Simulation summary

Formula & Space group & Case & Theory & Density of states within about 0.4 eV of the Fermi level [states/eV per atom] \\
\hline
TaNbWSi$_6$ & #42 & neutral antisite W on the Si sublattice (next to 1 Nb, 5 Si, 3 Ta and 1 W), periodic cell with 27 atoms & PBEsol & 0.317 \\
B2 PdCu & #221 & Ti substitutional on Pd, 1 of 16 replaced & r2SCAN+D3(BJ) & 0.462 \\